{"compound": "MnP-type PdSi", "method": "r2SCAN", "ΘD (elastic) [K]": 413.6}
{"compound": "Hf6Zn7", "space_group": "R-3m", "method": "PBEsol", "lowest optical phonon frequency at Γ (imaginary shown as negative) [cm^-1]": 63.77}
{"compound": "Zr6RuSe2", "space_group": "P-62m", "method": "PET-OMat-S (machine-learned potential)", "G_VRH [GPa]": 52.73, "E_Hill [GPa]": 137.1, "elastic constant C11 [GPa]": 178.0, "elastic constant C12 [GPa]": 76.34, "elastic constant C13 [GPa]": 87.12, "elastic constant C33 [GPa]": 171.5}
{"compound": "keatite (SiO2)", "system": "substitutional Al impurity at the Si site (site 1 of 2), sublattice concentration 1/12", "method": "MVS", "net spin magnetization integrated over the cell [Bohr magnetons]": 1.005, "maximum local spin moment [Bohr magnetons]": 0.145}
{"compound": "Ti6NO", "space_group": "P-31c", "method": "BEEF-vdW", "density of states N(E) averaged over approximately EF ± 0.4 eV [states/eV per atom]": 0.737}
{"compound": "IrCo", "space_group": "P-6m2", "system": "(11-20) facet, thickness t = 6.6 Å", "method": "r2SCAN+rVV10", "workfunction [eV]": 4.66}
{"compound": "Zn4Cd3InGa4", "space_group": "I4mm", "method": "vdW-DF3-opt2", "ΔEf [eV per atom]": 0.06}
{"compound": "La2MnAuN", "space_group": "P4/mmm", "method": "PBEsol+SOC", "density of states N(E) averaged over approximately EF ± 0.4 eV [states/eV per atom]": 0.957, "maximum local spin moment [Bohr magnetons]": 3.133, "magnitude of the largest atomic orbital magnetic moment [Bohr magnetons]": 0.007}
{"compound": "Ag2CrGaF8", "space_group": "Cmmm", "method": "r2SCAN+rVV10", "remark": "doubtful: it includes the strain energy of another functional's geometry", "ΔEf [eV per atom]": -2.35}
{"compound": "ZnO2", "space_group": "Pa-3", "system": "Fe substituting for Zn, 25% Fe", "method": "LDA+U", "net spin magnetization integrated over the cell [Bohr magnetons]": 0.003, "maximum local spin moment [Bohr magnetons]": 2.494}
{"compound": "Mg2Cd3HgS6", "space_group": "Cm", "system": "substitutional Sb impurity at the S site (next to 3 Cd and 1 Mg), sublattice concentration 1/18", "method": "HSE06", "calculated maximum gap around the Fermi energy [eV]": 0.665, "net spin magnetization integrated over the cell [Bohr magnetons]": 1, "maximum local spin moment [Bohr magnetons]": 0.407}
{"compound": "Zr5AgSn3", "space_group": "P63/mcm", "system": "neutral Ag vacancy, 36-atom cell, from the pure elements", "method": "r2SCAN", "defect formation enthalpy ΔHf [eV]": 0.29}
{"compound": "Sc2AgAuSn2S8", "space_group": "Imm2", "method": "r2SCAN", "remark": "doubtful: the gap is so narrow that the bands may be inverted", "me* [mₑ]": 0.20}
{"compound": "MnFeAs", "space_group": "F-43m", "method": "r2SCAN", "remark": "doubtful", "lattice parameter a [Å]": 5.587}
{"compound": "TaNb5Se24I2", "space_group": "Cccm", "method": "PBEsol", "G_VRH [GPa]": 7.45, "E_Hill [GPa]": 20.13, "maximum phonon frequency at Γ (simulation cell) [cm^-1]": 318.5, "VRH Poisson's ratio": 0.350, "aggregate compressional wave velocity VP [km/s]": 2.423, "S-wave velocity of the polycrystalline material [km/s]": 1.162}
{"compound": "RaS2", "space_group": "C2/c", "system": "substitutional Se impurity at the S site, sublattice concentration 1/16", "method": "GAM", "calculated maximum gap around the Fermi energy [eV]": 1.840, "calculated HOMO-LUMO energy gap ΔEHL [eV]": 1.840}